Computed values

compound  symmetry  functional  shear modulus μ [GPa]  Young modulus [GPa]
monoclinic Na2Ge2O5  #14  DFT (r2SCAN)  27  67
trigonal Ca2OF2  #164  DFT (r2SCAN)  45  116
trigonal Cs3Ta3O6(BO3)2  #157  DFT (r2SCAN)  72  179
rhombohedral LiTaTeO6  #146  DFT (r2SCAN)  109  253